Within DFT (r2SCAN), HfSi<sub>2</sub>O<sub>6</sub> (No. 15) is found to have a highest principal lattice thermal conductivity (LTC) at 300 K from an r2SCAN phonon BTE calculation of 13.53 W m⁻¹ K⁻¹. PbTiTeO6 (Pna21) (temperature: 300) was studied in DFT (r2SCAN), where its highest principal lattice thermal conductivity (LTC) at 300 K from an r2SCAN phonon BTE calculation equals 3.71 W m⁻¹ K⁻¹, its isotopically pure average lattice thermal conductivity at 300 K (r2SCAN, BTE) equals 2.61 W m⁻¹ K⁻¹, its 4ph scattering rate Γ<sub>4ph</sub> normalised by the total rate for heat-carrying modes at 300 K (BTE with r2SCAN force constants) equals 6.7 %, its cutoff MFP giving half of the total lattice thermal conductivity at 300 K by the BTE with the r2SCAN meta-GGA equals 8.8 nm, its κ<sub>lat</sub> along the a axis at 300 K from the phonon Boltzmann equation in r2SCAN equals 2.09 W m⁻¹ K⁻¹ and its lattice contribution to the thermal conductivity along b at 300 K (Boltzmann transport, r2SCAN meta-GGA) equals 1.97 W m⁻¹ K⁻¹. Rb<sub>3</sub>TlRe<sub>4</sub>Te<sub>10</sub> (No. 146) (temperature: 300) was studied in r2SCAN+rVV10, where its highest principal lattice thermal conductivity (LTC) at 300 K from an r2SCAN phonon BTE calculation equals 0.20 W m⁻¹ K⁻¹, its isotopically pure average lattice thermal conductivity at 300 K (r2SCAN, BTE) equals 0.19 W m⁻¹ K⁻¹, its 4ph scattering rate Γ<sub>4ph</sub> normalised by the total rate for heat-carrying modes at 300 K (BTE with r2SCAN force constants) equals 21.0 %, its cutoff MFP giving half of the total lattice thermal conductivity at 300 K by the BTE with the r2SCAN meta-GGA equals 18.0 nm, its κ<sub>lat</sub> along the a axis at 300 K from the phonon Boltzmann equation in r2SCAN equals 0.20 W m⁻¹ K⁻¹ and its lattice contribution to the thermal conductivity along b at 300 K (Boltzmann transport, r2SCAN meta-GGA) equals 0.20 W m⁻¹ K⁻¹. Within r2SCAN+rVV10, Mg<sub>2</sub>Sn<sub>2</sub>As<sub>3</sub>P (No. 5) is found to have a highest principal lattice thermal conductivity (LTC) at 300 K from an r2SCAN phonon BTE calculation of 13.24 W m⁻¹ K⁻¹. InGa2N3 (Imm2) (temperature: 300) was studied in r2SCAN+rVV10, where its highest principal lattice thermal conductivity (LTC) at 300 K from an r2SCAN phonon BTE calculation equals 100.21 W m⁻¹ K⁻¹, its isotopically pure average lattice thermal conductivity at 300 K (r2SCAN, BTE) equals 92.87 W m⁻¹ K⁻¹, its 4ph scattering rate Γ<sub>4ph</sub> normalised by the total rate for heat-carrying modes at 300 K (BTE with r2SCAN force constants) equals 4.4 %, its cutoff MFP giving half of the total lattice thermal conductivity at 300 K by the BTE with the r2SCAN meta-GGA equals 224.4 nm, its κ<sub>lat</sub> along the a axis at 300 K from the phonon Boltzmann equation in r2SCAN equals 75.21 W m⁻¹ K⁻¹ and its lattice contribution to the thermal conductivity along b at 300 K (Boltzmann transport, r2SCAN meta-GGA) equals 100.21 W m⁻¹ K⁻¹. Rb<sub>2</sub>Pb<sub>2</sub>O<sub>3</sub> (No. 199) (temperature: 300) was studied in DFT (r2SCAN), where its highest principal lattice thermal conductivity (LTC) at 300 K from an r2SCAN phonon BTE calculation equals 1.07 W m⁻¹ K⁻¹, its isotopically pure average lattice thermal conductivity at 300 K (r2SCAN, BTE) equals 1.10 W m⁻¹ K⁻¹, its 4ph scattering rate Γ<sub>4ph</sub> normalised by the total rate for heat-carrying modes at 300 K (BTE with r2SCAN force constants) equals 12.6 %, its cutoff MFP giving half of the total lattice thermal conductivity at 300 K by the BTE with the r2SCAN meta-GGA equals 38.7 nm, its κ<sub>lat</sub> along the a axis at 300 K from the phonon Boltzmann equation in r2SCAN equals 1.07 W m⁻¹ K⁻¹ and its lattice contribution to the thermal conductivity along b at 300 K (Boltzmann transport, r2SCAN meta-GGA) equals 1.07 W m⁻¹ K⁻¹. Within DFT (r2SCAN), LiMgAlF<sub>6</sub> (No. 149) (temperature: 300, grain: 20) is found to have a highest principal lattice thermal conductivity (LTC) at 300 K from an r2SCAN phonon BTE calculation of 8.14 W m⁻¹ K⁻¹, an isotopically pure average lattice thermal conductivity at 300 K (r2SCAN, BTE) of 7.92 W m⁻¹ K⁻¹, a 4ph scattering rate Γ<sub>4ph</sub> normalised by the total rate for heat-carrying modes at 300 K (BTE with r2SCAN force constants) of 5.3 %, a cutoff MFP giving half of the total lattice thermal conductivity at 300 K by the BTE with the r2SCAN meta-GGA of 18.4 nm, a κ<sub>lat</sub> along the a axis at 300 K from the phonon Boltzmann equation in r2SCAN of 7.75 W m⁻¹ K⁻¹ and a lattice contribution to the thermal conductivity along b at 300 K (Boltzmann transport, r2SCAN meta-GGA) of 7.75 W m⁻¹ K⁻¹. InIrS3 (R-3) (temperature: 300) was studied in r2SCAN+rVV10, where its highest principal lattice thermal conductivity (LTC) at 300 K from an r2SCAN phonon BTE calculation equals 10.35 W m⁻¹ K⁻¹, its isotopically pure average lattice thermal conductivity at 300 K (r2SCAN, BTE) equals 8.92 W m⁻¹ K⁻¹, its 4ph scattering rate Γ<sub>4ph</sub> normalised by the total rate for heat-carrying modes at 300 K (BTE with r2SCAN force constants) equals 6.0 %, its cutoff MFP giving half of the total lattice thermal conductivity at 300 K by the BTE with the r2SCAN meta-GGA equals 94.9 nm, its κ<sub>lat</sub> along the a axis at 300 K from the phonon Boltzmann equation in r2SCAN equals 10.35 W m⁻¹ K⁻¹ and its lattice contribution to the thermal conductivity along b at 300 K (Boltzmann transport, r2SCAN meta-GGA) equals 10.35 W m⁻¹ K⁻¹. Within DFT (r2SCAN), Mg2SiO4 (Fd-3m) is found to have a highest principal lattice thermal conductivity (LTC) at 300 K from an r2SCAN phonon BTE calculation of 33.37 W m⁻¹ K⁻¹ and a r2SCAN isotope effect P = (κ<sub>pure</sub> − κ<sub>nat</sub>)/κ<sub>nat</sub> on the lattice thermal conductivity at 300 K of 3.4 %. Within r2SCAN+rVV10, Fe3RuS8 (P2/m) (temperature: 300) is found to have a highest principal lattice thermal conductivity (LTC) at 300 K from an r2SCAN phonon BTE calculation of 40.34 W m⁻¹ K⁻¹, an isotopically pure average lattice thermal conductivity at 300 K (r2SCAN, BTE) of 40.30 W m⁻¹ K⁻¹, a 4ph scattering rate Γ<sub>4ph</sub> normalised by the total rate for heat-carrying modes at 300 K (BTE with r2SCAN force constants) of 4.0 %, a cutoff MFP giving half of the total lattice thermal conductivity at 300 K by the BTE with the r2SCAN meta-GGA of 61.3 nm, a κ<sub>lat</sub> along the a axis at 300 K from the phonon Boltzmann equation in r2SCAN of 34.13 W m⁻¹ K⁻¹ and a lattice contribution to the thermal conductivity along b at 300 K (Boltzmann transport, r2SCAN meta-GGA) of 40.34 W m⁻¹ K⁻¹. hexagonal tungsten disilicide (No. 180) was studied in DFT (r2SCAN), where its highest principal lattice thermal conductivity (LTC) at 300 K from an r2SCAN phonon BTE calculation equals 17.89 W m⁻¹ K⁻¹ and its r2SCAN isotope effect P = (κ<sub>pure</sub> − κ<sub>nat</sub>)/κ<sub>nat</sub> on the lattice thermal conductivity at 300 K equals 1.7 %. Within r2SCAN+rVV10, Hg<sub>2</sub>GaTe<sub>3</sub>I (No. 8) (temperature: 300) is found to have a highest principal lattice thermal conductivity (LTC) at 300 K from an r2SCAN phonon BTE calculation of 0.73 W m⁻¹ K⁻¹, an isotopically pure average lattice thermal conductivity at 300 K (r2SCAN, BTE) of 0.63 W m⁻¹ K⁻¹, a 4ph scattering rate Γ<sub>4ph</sub> normalised by the total rate for heat-carrying modes at 300 K (BTE with r2SCAN force constants) of 22.9 %, a cutoff MFP giving half of the total lattice thermal conductivity at 300 K by the BTE with the r2SCAN meta-GGA of 31.3 nm, a κ<sub>lat</sub> along the a axis at 300 K from the phonon Boltzmann equation in r2SCAN of 0.70 W m⁻¹ K⁻¹ and a lattice contribution to the thermal conductivity along b at 300 K (Boltzmann transport, r2SCAN meta-GGA) of 0.48 W m⁻¹ K⁻¹. KSnSb (P63mc) (temperature: 300) was studied in DFT (r2SCAN), where its highest principal lattice thermal conductivity (LTC) at 300 K from an r2SCAN phonon BTE calculation equals 1.98 W m⁻¹ K⁻¹, its isotopically pure average lattice thermal conductivity at 300 K (r2SCAN, BTE) equals 1.63 W m⁻¹ K⁻¹, its 4ph scattering rate Γ<sub>4ph</sub> normalised by the total rate for heat-carrying modes at 300 K (BTE with r2SCAN force constants) equals 17.1 %, its cutoff MFP giving half of the total lattice thermal conductivity at 300 K by the BTE with the r2SCAN meta-GGA equals 30.6 nm, its κ<sub>lat</sub> along the a axis at 300 K from the phonon Boltzmann equation in r2SCAN equals 1.98 W m⁻¹ K⁻¹ and its lattice contribution to the thermal conductivity along b at 300 K (Boltzmann transport, r2SCAN meta-GGA) equals 1.98 W m⁻¹ K⁻¹. Within DFT (r2SCAN), CaMo<sub>2</sub>O<sub>4</sub> (No. 2) (temperature: 300) is found to have a highest principal lattice thermal conductivity (LTC) at 300 K from an r2SCAN phonon BTE calculation of 25.19 W m⁻¹ K⁻¹, an isotopically pure average lattice thermal conductivity at 300 K (r2SCAN, BTE) of 21.83 W m⁻¹ K⁻¹, a 4ph scattering rate Γ<sub>4ph</sub> normalised by the total rate for heat-carrying modes at 300 K (BTE with r2SCAN force constants) of 2.0 %, a cutoff MFP giving half of the total lattice thermal conductivity at 300 K by the BTE with the r2SCAN meta-GGA of 93.1 nm, a κ<sub>lat</sub> along the a axis at 300 K from the phonon Boltzmann equation in r2SCAN of 24.51 W m⁻¹ K⁻¹ and a lattice contribution to the thermal conductivity along b at 300 K (Boltzmann transport, r2SCAN meta-GGA) of 24.97 W m⁻¹ K⁻¹. beryllium silicon nitride (BeSiN<sub>2</sub>) (No. 92) was studied in DFT (r2SCAN), where its highest principal lattice thermal conductivity (LTC) at 300 K from an r2SCAN phonon BTE calculation equals 146.16 W m⁻¹ K⁻¹. Zn2PdO3 (P-4m2) (temperature: 300) was studied in DFT (r2SCAN), where its highest principal lattice thermal conductivity (LTC) at 300 K from an r2SCAN phonon BTE calculation equals 32.79 W m⁻¹ K⁻¹, its isotopically pure average lattice thermal conductivity at 300 K (r2SCAN, BTE) equals 30.35 W m⁻¹ K⁻¹, its 4ph scattering rate Γ<sub>4ph</sub> normalised by the total rate for heat-carrying modes at 300 K (BTE with r2SCAN force constants) equals 10.7 %, its cutoff MFP giving half of the total lattice thermal conductivity at 300 K by the BTE with the r2SCAN meta-GGA equals 67.1 nm, its κ<sub>lat</sub> along the a axis at 300 K from the phonon Boltzmann equation in r2SCAN equals 32.79 W m⁻¹ K⁻¹ and its lattice contribution to the thermal conductivity along b at 300 K (Boltzmann transport, r2SCAN meta-GGA) equals 32.79 W m⁻¹ K⁻¹. 2H-SiC (P63mc) was studied in DFT (r2SCAN), where its highest principal lattice thermal conductivity (LTC) at 300 K from an r2SCAN phonon BTE calculation equals 501.56 W m⁻¹ K⁻¹. Ag<sub>2</sub>ZnSiTe<sub>4</sub> (No. 82) (temperature: 300) was studied in r2SCAN+rVV10, where its highest principal lattice thermal conductivity (LTC) at 300 K from an r2SCAN phonon BTE calculation equals 1.05 W m⁻¹ K⁻¹, its isotopically pure average lattice thermal conductivity at 300 K (r2SCAN, BTE) equals 1.04 W m⁻¹ K⁻¹, its 4ph scattering rate Γ<sub>4ph</sub> normalised by the total rate for heat-carrying modes at 300 K (BTE with r2SCAN force constants) equals 26.6 %, its cutoff MFP giving half of the total lattice thermal conductivity at 300 K by the BTE with the r2SCAN meta-GGA equals 39.2 nm, its κ<sub>lat</sub> along the a axis at 300 K from the phonon Boltzmann equation in r2SCAN equals 1.05 W m⁻¹ K⁻¹ and its lattice contribution to the thermal conductivity along b at 300 K (Boltzmann transport, r2SCAN meta-GGA) equals 1.05 W m⁻¹ K⁻¹. Within DFT (r2SCAN), Ag<sub>2</sub>MgSnTe<sub>4</sub> (No. 82) (temperature: 300) is found to have a highest principal lattice thermal conductivity (LTC) at 300 K from an r2SCAN phonon BTE calculation of 1.26 W m⁻¹ K⁻¹, an isotopically pure average lattice thermal conductivity at 300 K (r2SCAN, BTE) of 1.25 W m⁻¹ K⁻¹, a four-phonon contribution to the total scattering rate of heat-carrying phonons at 300 K (r2SCAN) of 29 %, a cutoff MFP giving half of the total lattice thermal conductivity at 300 K by the BTE with the r2SCAN meta-GGA of 73.3 nm, a κ<sub>lat</sub> along the a axis at 300 K from the phonon Boltzmann equation in r2SCAN of 1.26 W m⁻¹ K⁻¹ and a lattice contribution to the thermal conductivity along b at 300 K (Boltzmann transport, r2SCAN meta-GGA) of 1.26 W m⁻¹ K⁻¹. HgCd<sub>3</sub>Se<sub>4</sub> (No. 121) was studied in r2SCAN+rVV10, where its highest principal lattice thermal conductivity (LTC) at 300 K from an r2SCAN phonon BTE calculation equals 1.10 W m⁻¹ K⁻¹. Within DFT (r2SCAN), Th<sub>2</sub>Pa<sub>2</sub>O<sub>9</sub> (No. 164) (temperature: 300) is found to have a highest principal lattice thermal conductivity (LTC) at 300 K from an r2SCAN phonon BTE calculation of 6.71 W m⁻¹ K⁻¹, an isotopically pure average lattice thermal conductivity at 300 K (r2SCAN, BTE) of 5.88 W m⁻¹ K⁻¹, a 4ph scattering rate Γ<sub>4ph</sub> normalised by the total rate for heat-carrying modes at 300 K (BTE with r2SCAN force constants) of 5.1 %, a cutoff MFP giving half of the total lattice thermal conductivity at 300 K by the BTE with the r2SCAN meta-GGA of 20.8 nm, a κ<sub>lat</sub> along the a axis at 300 K from the phonon Boltzmann equation in r2SCAN of 6.71 W m⁻¹ K⁻¹ and a lattice contribution to the thermal conductivity along b at 300 K (Boltzmann transport, r2SCAN meta-GGA) of 6.71 W m⁻¹ K⁻¹. BeBON (R3m) (temperature: 300) was studied in DFT (r2SCAN), where its highest principal lattice thermal conductivity (LTC) at 300 K from an r2SCAN phonon BTE calculation equals 469.86 W m⁻¹ K⁻¹, its isotopically pure average lattice thermal conductivity at 300 K (r2SCAN, BTE) equals 464.14 W m⁻¹ K⁻¹, its 4ph scattering rate Γ<sub>4ph</sub> normalised by the total rate for heat-carrying modes at 300 K (BTE with r2SCAN force constants) equals 3.6 %, its cutoff MFP giving half of the total lattice thermal conductivity at 300 K by the BTE with the r2SCAN meta-GGA equals 144.9 nm, its κ<sub>lat</sub> along the a axis at 300 K from the phonon Boltzmann equation in r2SCAN equals 469.86 W m⁻¹ K⁻¹ and its lattice contribution to the thermal conductivity along b at 300 K (Boltzmann transport, r2SCAN meta-GGA) equals 469.86 W m⁻¹ K⁻¹. Within DFT (r2SCAN), Ag<sub>2</sub>CuAsS<sub>4</sub> (No. 7) is found to have a highest principal lattice thermal conductivity (LTC) at 300 K from an r2SCAN phonon BTE calculation of 0.49 W m⁻¹ K⁻¹. As measured, ZnGeAs2 (I-42d) has a thermal conductivity of 0.114 W/(cm K) (chalcopyrite). chalcopyrite zinc germanium arsenide (No. 122) (temperature: 300) was studied in r2SCAN+rVV10, where its highest principal lattice thermal conductivity (LTC) at 300 K from an r2SCAN phonon BTE calculation equals 21.21 W m⁻¹ K⁻¹, its isotopically pure average lattice thermal conductivity at 300 K (r2SCAN, BTE) equals 21.16 W m⁻¹ K⁻¹, its 4ph scattering rate Γ<sub>4ph</sub> normalised by the total rate for heat-carrying modes at 300 K (BTE with r2SCAN force constants) equals 8.8 %, its cutoff MFP giving half of the total lattice thermal conductivity at 300 K by the BTE with the r2SCAN meta-GGA equals 238.6 nm, its κ<sub>lat</sub> along the a axis at 300 K from the phonon Boltzmann equation in r2SCAN equals 20.23 W m⁻¹ K⁻¹ and its lattice contribution to the thermal conductivity along b at 300 K (Boltzmann transport, r2SCAN meta-GGA) equals 20.23 W m⁻¹ K⁻¹. Zn<sub>3</sub>WN<sub>4</sub> (No. 215) (temperature: 300) was studied in DFT (r2SCAN), where its highest principal lattice thermal conductivity (LTC) at 300 K from an r2SCAN phonon BTE calculation equals 42.04 W m⁻¹ K⁻¹, its isotopically pure average lattice thermal conductivity at 300 K (r2SCAN, BTE) equals 48.45 W m⁻¹ K⁻¹, its 4ph scattering rate Γ<sub>4ph</sub> normalised by the total rate for heat-carrying modes at 300 K (BTE with r2SCAN force constants) equals 8.2 %, its cutoff MFP giving half of the total lattice thermal conductivity at 300 K by the BTE with the r2SCAN meta-GGA equals 158.6 nm, its κ<sub>lat</sub> along the a axis at 300 K from the phonon Boltzmann equation in r2SCAN equals 42.04 W m⁻¹ K⁻¹ and its lattice contribution to the thermal conductivity along b at 300 K (Boltzmann transport, r2SCAN meta-GGA) equals 42.04 W m⁻¹ K⁻¹. Within DFT (r2SCAN), KYMg<sub>4</sub>Se<sub>6</sub> (No. 164) (temperature: 300) is found to have a highest principal lattice thermal conductivity (LTC) at 300 K from an r2SCAN phonon BTE calculation of 9.48 W m⁻¹ K⁻¹, an isotopically pure average lattice thermal conductivity at 300 K (r2SCAN, BTE) of 7.62 W m⁻¹ K⁻¹, a 4ph scattering rate Γ<sub>4ph</sub> normalised by the total rate for heat-carrying modes at 300 K (BTE with r2SCAN force constants) of 14.0 %, a cutoff MFP giving half of the total lattice thermal conductivity at 300 K by the BTE with the r2SCAN meta-GGA of 38.2 nm, a κ<sub>lat</sub> along the a axis at 300 K from the phonon Boltzmann equation in r2SCAN of 9.48 W m⁻¹ K⁻¹ and a lattice contribution to the thermal conductivity along b at 300 K (Boltzmann transport, r2SCAN meta-GGA) of 9.48 W m⁻¹ K⁻¹. Within DFT (r2SCAN), SnGeSi<sub>2</sub> (No. 122) (temperature: 300) is found to have a highest principal lattice thermal conductivity (LTC) at 300 K from an r2SCAN phonon BTE calculation of 57.12 W m⁻¹ K⁻¹, an isotopically pure average lattice thermal conductivity at 300 K (r2SCAN, BTE) of 70.71 W m⁻¹ K⁻¹, a 4ph scattering rate Γ<sub>4ph</sub> normalised by the total rate for heat-carrying modes at 300 K (BTE with r2SCAN force constants) of 10.1 %, a cutoff MFP giving half of the total lattice thermal conductivity at 300 K by the BTE with the r2SCAN meta-GGA of 664.8 nm, a κ<sub>lat</sub> along the a axis at 300 K from the phonon Boltzmann equation in r2SCAN of 57.12 W m⁻¹ K⁻¹ and a lattice contribution to the thermal conductivity along b at 300 K (Boltzmann transport, r2SCAN meta-GGA) of 57.12 W m⁻¹ K⁻¹. Within DFT (r2SCAN), CuAu<sub>2</sub>TaTe<sub>4</sub> (No. 111) (temperature: 300) is found to have a highest principal lattice thermal conductivity (LTC) at 300 K from an r2SCAN phonon BTE calculation of 2.33 W m⁻¹ K⁻¹, an isotopically pure average lattice thermal conductivity at 300 K (r2SCAN, BTE) of 2.22 W m⁻¹ K⁻¹, a 4ph scattering rate Γ<sub>4ph</sub> normalised by the total rate for heat-carrying modes at 300 K (BTE with r2SCAN force constants) of 13.0 %, a cutoff MFP giving half of the total lattice thermal conductivity at 300 K by the BTE with the r2SCAN meta-GGA of 137.7 nm, a κ<sub>lat</sub> along the a axis at 300 K from the phonon Boltzmann equation in r2SCAN of 2.16 W m⁻¹ K⁻¹ and a lattice contribution to the thermal conductivity along b at 300 K (Boltzmann transport, r2SCAN meta-GGA) of 2.16 W m⁻¹ K⁻¹. Ca<sub>3</sub>Mg<sub>3</sub>Al<sub>4</sub>C<sub>4</sub>O<sub>4</sub> (No. 166) (temperature: 300, grain: 20) was studied in DFT (r2SCAN), where its highest principal lattice thermal conductivity (LTC) at 300 K from an r2SCAN phonon BTE calculation equals 6.81 W m⁻¹ K⁻¹, its isotopically pure average lattice thermal conductivity at 300 K (r2SCAN, BTE) equals 6.44 W m⁻¹ K⁻¹, its 4ph scattering rate Γ<sub>4ph</sub> normalised by the total rate for heat-carrying modes at 300 K (BTE with r2SCAN force constants) equals 16.6 %, its cutoff MFP giving half of the total lattice thermal conductivity at 300 K by the BTE with the r2SCAN meta-GGA equals 8.1 nm, its κ<sub>lat</sub> along the a axis at 300 K from the phonon Boltzmann equation in r2SCAN equals 6.81 W m⁻¹ K⁻¹ and its lattice contribution to the thermal conductivity along b at 300 K (Boltzmann transport, r2SCAN meta-GGA) equals 6.81 W m⁻¹ K⁻¹. RhSiSe (No. 14) (temperature: 300, grain: 20) was studied in r2SCAN+rVV10, where its highest principal lattice thermal conductivity (LTC) at 300 K from an r2SCAN phonon BTE calculation equals 28.13 W m⁻¹ K⁻¹, its isotopically pure average lattice thermal conductivity at 300 K (r2SCAN, BTE) equals 25.13 W m⁻¹ K⁻¹, its 4ph scattering rate Γ<sub>4ph</sub> normalised by the total rate for heat-carrying modes at 300 K (BTE with r2SCAN force constants) equals 2.4 %, its cutoff MFP giving half of the total lattice thermal conductivity at 300 K by the BTE with the r2SCAN meta-GGA equals 101.0 nm, its κ<sub>lat</sub> along the a axis at 300 K from the phonon Boltzmann equation in r2SCAN equals 21.49 W m⁻¹ K⁻¹ and its lattice contribution to the thermal conductivity along b at 300 K (Boltzmann transport, r2SCAN meta-GGA) equals 28.13 W m⁻¹ K⁻¹. Within r2SCAN+rVV10, Mg3As2 (I41/acd) (temperature: 300) is found to have a highest principal lattice thermal conductivity (LTC) at 300 K from an r2SCAN phonon BTE calculation of 3.41 W m⁻¹ K⁻¹, an isotopically pure average lattice thermal conductivity at 300 K (r2SCAN, BTE) of 3.22 W m⁻¹ K⁻¹, a 4ph scattering rate Γ<sub>4ph</sub> normalised by the total rate for heat-carrying modes at 300 K (BTE with r2SCAN force constants) of 4.4 %, a cutoff MFP giving half of the total lattice thermal conductivity at 300 K by the BTE with the r2SCAN meta-GGA of 121.4 nm, a κ<sub>lat</sub> along the a axis at 300 K from the phonon Boltzmann equation in r2SCAN of 3.41 W m⁻¹ K⁻¹ and a lattice contribution to the thermal conductivity along b at 300 K (Boltzmann transport, r2SCAN meta-GGA) of 3.41 W m⁻¹ K⁻¹. Within DFT (r2SCAN), Co3RhSn3Ge3Te6 (R-3) (temperature: 300) is found to have a highest principal lattice thermal conductivity (LTC) at 300 K from an r2SCAN phonon BTE calculation of 3.71 W m⁻¹ K⁻¹, an isotopically pure average lattice thermal conductivity at 300 K (r2SCAN, BTE) of 3.54 W m⁻¹ K⁻¹, a 4ph scattering rate Γ<sub>4ph</sub> normalised by the total rate for heat-carrying modes at 300 K (BTE with r2SCAN force constants) of 5.8 %, a cutoff MFP giving half of the total lattice thermal conductivity at 300 K by the BTE with the r2SCAN meta-GGA of 85.4 nm, a κ<sub>lat</sub> along the a axis at 300 K from the phonon Boltzmann equation in r2SCAN of 3.34 W m⁻¹ K⁻¹ and a lattice contribution to the thermal conductivity along b at 300 K (Boltzmann transport, r2SCAN meta-GGA) of 3.34 W m⁻¹ K⁻¹.